Calculated properties

Within rev-vdW-DF2, Sb_W in W(110) (site depth 4.4 Å) is found to have a height h of Sb above the top atoms of the bare surface of -4.43 Å, a distance of Sb from the ideal lattice position of 0.01 Å, a d_min(Sb–W) of 2.79 Å, a q_Bader(Sb) of -0.20 e and a maximum displacement of the host atoms of 0.08 Å.
Within rev-vdW-DF2, Sb_Cu in Cu(100) (site depth 5.4 Å) is found to have a height h of Sb above the top atoms of the bare surface of -5.28 Å, a distance of Sb from the ideal lattice position of 0.08 Å, a d_min(Sb–Cu) of 2.62 Å, a q_Bader(Sb) of 0.16 e and a maximum displacement of the host atoms of 0.19 Å.
Within rev-vdW-DF2, one antimony atom incorporated on the molybdenum sublattice of Mo3Si at 1.5 Å below the silicon-terminated (110) face (off-site relaxation of Sb) is found to have a height h of Sb above the top atoms of the bare surface of 0.62 Å, a distance of Sb from the ideal lattice position of 2.15 Å, a d_min(Sb–Si) of 2.55 Å, a d_min(Sb–Mo) of 3.04 Å, a q_Bader(Sb) of -0.25 e and a maximum displacement of the host atoms of 0.29 Å.
Within rev-vdW-DF2, Sb in place of one Ti atom 1.3 Å below the Al-terminated Al3Ti(110) surface (Sb relaxes off the site) is found to have a height h of Sb above the top atoms of the bare surface of 0.62 Å, a distance of Sb from the ideal lattice position of 1.87 Å, a d_min(Sb–Al) of 2.87 Å, a q_Bader(Sb) of -0.87 e and a maximum displacement of the host atoms of 0.36 Å.